[r2SCAN+rVV10] α-cristobalite SiO2(101) at a single-silanol coverage of 4.9 groups/nm², etch step (*O)3SiF + HF(g) → (*O)2SiF2 + *OH (HF breaking the Si-O back bond; biaxially strained by +4%), simulation box with 1.76 nm² in-plane area (remark: this method missed its lab check on barriers; a higher saddle may lie on the way): activation barrier (from the adsorbed state) = 1.58 eV, transition-state energy (relative to the separated reactants) = 0.79 eV, reverse barrier = 1.20 eV